First-principles data

Mg on Si's site in 3C-SiC (F-43m) (charge -2, no free-carrier scattering, 1e20 defects/cm³) was studied in PBEsol (partly with r2SCAN force constants) + T-matrix and Boltzmann transport (remark: the same calculation in r2SCAN missed its lab check on dopants that give free carriers; the defect's scattering is probably a little low; may not be converged in the phonon mesh), where its lattice thermal conductivity κ_L at 200 K equals 527 W/m-K, its lattice thermal conductivity κ_L at 400 K equals 230 W/m-K and its lattice thermal conductivity κ_L at 600 K equals 151 W/m-K.